Simulation summary

formula & symmetry & case & theory & remark & result & experiment \\
\hline
α-FeSO₄ & - & - & r2SCAN+U & - & maximum local magnetic moment 3.46 μ_B; Js 0.00 T; energy advantage of parallel spin alignment over the best alternative arrangement -6 meV per magnetic atom & ordered moment 4.1 μB (CrVO4 type, for Fe) \\
HP-Bi₂O₃ & - & - & r2SCAN+rVV10 & - & ρ_calc 9.99 g/cm³; E_hull (compound itself excluded from the hull) 27 meV/atom; cohesive energy (E_coh) 4.05 eV/atom & Bi2O3 (P21/c): cohesive energy 3.61 eV per atom (heats of formation); Bi2O3 (α, P21/c): density 9.2 g/cm³ (directly measured density) \\
Mn2 Rh1 & No. 139 & - & DFT-r2SCAN & - & formation energy from the elements -0.4 eV/atom & - \\
ScMn4Al8 & I4/mmm & - & r2SCAN, from the Fermi surface & - & average plasma frequency 2.66 eV & - \\
Ag1 Fe3 Pt4 & No. 123 & - & DFT-r2SCAN & - & B0 199 GPa & - \\
Bi3 Cu1 Nb12 O36 & No. 1 & (102̄) surface plane & DFT-r2SCAN & - & E_surf 0.7 J m⁻² & - \\
Hf2NiAl3 & P63/mmc & (21-30) surface & DFT-r2SCAN & - & E_surf 2.0 J m⁻² & - \\
Ba3 Nb2 O7 & No. 139 & (001) surface plane & DFT-r2SCAN & - & E_surf 0.5 J m⁻² & - \\
Fe3 Rh3 Si2 & No. 47 & - & DFT-r2SCAN & - & modulus of elasticity in shear 83 GPa; elastic modulus (E) 221 GPa & - \\
Ag1 Mg7 O16 V8 & No. 2 & - & DFT-r2SCAN & - & maximum local magnetic moment 2.08 μ_B; Js 0.00 T; modulus of the electron spin polarization P(EF) 0.00 %; energy advantage of parallel spin alignment over the best alternative arrangement -236 meV per magnetic atom & - \\
Ni2 Si2 Zr1 & No. 139 & (001) surface plane & DFT-r2SCAN & - & adsorption energy of intact NH₃ (r²SCAN) -1.07 eV & - \\
Th2 Zn17 & No. 166 & (0001) surface plane & DFT-r2SCAN & on the ThZn3 side of (0001), next to Th and Zn & dissociation barrier of adsorbed N₂ (r2SCAN) 0.56 eV; r2SCAN energy of N₂ fragments coadsorbed on neighboring sites -2.03 eV & - \\
Al1 Er3 N1 & No. 221 & - & DFT-r2SCAN & - & V/N 21 Å³ per atom & - \\
Ir2 Nb1 O24 Sr7 Ti6 & No. 1 & - & DFT-r2SCAN & - & formation energy from the elements -3.0 eV/atom & - \\
Ge1 Hg1 K2 S4 & No. 121 & - & DFT-HSE06 & - & computed bandgap energy 3.2 eV & - \\
Au2 Ba1 Se2 & No. 141 & - & DFT-r2SCAN & with most of the surface rearranged & relative area of the {001} form in the equilibrium morphology 3.1 % & - \\
Nd8BiCr7O24 & P-1 & - & r2SCAN+U & - & formation energy from the elements -3.0 eV/atom & - \\
La3 Ni3 Sb4 & No. 220 & - & DFT-r2SCAN & - & ρ_calc 7.69 g/cm³; E_hull (compound itself excluded from the hull) 77 meV/atom; cohesive energy (E_coh) 4.50 eV/atom; electronic density of states at the Fermi level N(EF) 0.95 per eV per atom & - \\
Cu6 Ge1 & No. 148 & (213̄1) surface plane & DFT-r2SCAN & - & E_surf 1.3 J m⁻² & - \\
YNi2In & Pmma & neutral Ni vacancy, Ni-rich & DFT-r2SCAN & - & energy of formation 0.8 eV & - \\
In2WO6 & P212121 & - & DFT-r2SCAN & - & B0 166 GPa & - \\
Ac2InTe & Cmcm & - & DFT-r2SCAN & - & computed bandgap energy 0.0 eV & - \\
Ag2 Ga9 Sr3 & No. 71 & (012) surface plane & DFT-r2SCAN & - & E_surf 0.8 J m⁻² & - \\
Cu17 Sn2 & No. 166 & (101̄1) surface plane & RPBE & relaxed again to a volume 9% larger than its try's & RPBE ΔE_ads(*H) -0.16 eV; RPBE ΔE_ads(*O) 0.74 eV; ΔE_H* − ΔE_O* (RPBE) -0.91 eV & - \\
Ge1 Rb3 Se3 & No. 15 & (201̄) surface plane & r2SCAN+rVV10 & - & E_surf 0.4 J m⁻² & - \\
Ag1 Cd1 Cu1 Si1 Te4 & No. 82 & - & HSE06 with spin-orbit coupling where it matters, at 300 K & - & valence-band DOS effective mass md* from HSE06 0.59 m_0 & - \\
telluronevskite (Bi₃TeSe₂) & - & - & HSE06 with spin-orbit coupling & - & HSE06 band gap reduction due to spin-orbit coupling 0.00 eV & - \\
Al1 Bi2 Cl1 S4 & No. 11 & - & HSE06+D3 & - & computed bandgap energy 2.2 eV & - \\
Nb₂CP MAX phase & - & (202̄1) surface plane & DFT-r2SCAN & - & E_surf 2.1 J m⁻² & - \\
stannite-type CuZn₂InS₄ & - & - & DD-r2SCANH with spin-orbit coupling & - & computed bandgap energy 2.3 eV & - \\
C1 O1 Ti4 & No. 109 & (101) surface plane & RPA, on RPBE's structures & - & E_ads^RPA(CO) -3.45 eV & - \\
Pr2Pt5Cu5 & Pmmm & - & DFT-r2SCAN & 4f moments left out & net magnetic moment μ 0.0 μB per atom & - \\